Simulation summary

According to optPBE-vdW, an Ir-for-Fe substitution (site 1 of 2) in orthorhombic FeSi2 (1/8 substitution) (remark: doubtful: it includes the strain energy of another functional's geometry) has a substitution energy E_sub of 0.3 eV.

According to DFT (r2SCAN), a Bi-for-Rh substitution in L12 VRh3 (1/24 substitution) has a substitution energy E_sub of 1.7 eV.

According to hybrid DFT (HSE06), Mn substituting for Ti in ZrTi2V3C6 (space group C2/m) (1 in 4) (remark: doubtful: it includes the strain energy of another functional's geometry) has a substitution energy E_sub of 3.5 eV.

At the DFT-LDA level, a Se-for-S substitution (site 1 of 3) in K2Sn2S5 (space group C2/c) (1/20 substitution) (remark: doubtful: it includes the strain energy of another functional's geometry) shows a substitution energy E_sub of 0.2 eV.

At the DFT (r2SCAN) level, a Nb-for-W substitution in WMn2Si (space group Fm-3m) (1/8 substitution) shows a substitution energy E_sub of -0.4 eV.

At the hybrid DFT (HSE06) level, a Pt-for-Ga substitution in chalcopyrite CuGaTe2 (space group I-42d) (1/8 substitution) (remark: doubtful) shows a substitution energy E_sub of 1.8 eV.

According to DFT (r2SCAN), a Ge-for-Mn substitution (next to 3 F and 3 S) in LiMn3S4F2 (space group P-3m1) (1/9 substitution) (remark: doubtful: it includes the strain energy of another functional's geometry) has a substitution energy E_sub of 1.7 eV.

At the DFT-LDA level, a Cd-for-Al substitution (site 4 of 5) in Ti4CuAl5 (space group P3m1) (1/20 substitution) (remark: doubtful: it includes the strain energy of another functional's geometry) shows a substitution energy E_sub of 0.9 eV.